Hf2Ti3Al (space group P-6m2, #187); r2SCAN; highest magnetic moment on any atom 0.67 μB; saturation magnetization 0.08 T; magnitude of the spin polarization at the Fermi level 19 %
PCl5 (space group I4/m, #87); r²SCAN+D4; theoretical density 2.29 g/cm3; energy above the convex hull of competing phases -76 meV atom⁻¹; vs measured: PCl5 (P4/n): density 2.12 g/cm³ (298 K)
KTlCl4 (space group P2_1/c, #14); r2SCAN; theoretical density 3.47 g/cm3; energy above the convex hull of competing phases 33 meV atom⁻¹; cohesive energy Ec 2.69 eV/atom
LiMnS2 (space group I4_1/amd, #141); r²SCAN+rVV10; formation energy per atom -1.17 eV/atom
MnPaF6 (space group Fm-3m); r²SCAN+U; magnetic moment per atom 0.75 μ_B/atom
MnTaF8 (space group Cmmm); r²SCAN+U+rVV10; theoretical density 5.26 g/cm3; energy above the convex hull of competing phases 46 meV atom⁻¹
BaSr3Co4O12 (space group P-1, #2); r²SCAN+U; formation energy per atom -1.87 eV/atom
EuZnGe (space group P6_3/mmc, #194); r2SCAN; shear modulus 44 GPa; E-modulus 105 GPa
Ta2V3Cu (space group P6_3/mmc, #194); r2SCAN; cell volume per atom 14.6 Å3/atom
PbF2 (space group P4_2/mnm, #136); r²SCAN+rVV10; magnetic moment per atom 0.00 μ_B/atom
ordered CuI0.5Br0.5 (space group P-4m2, #115); HSE06; calculated energy band gap 2.35 eV
CuMn2F6 (space group Pca2_1, #29); r²SCAN+U; shear modulus 35 GPa; E-modulus 94 GPa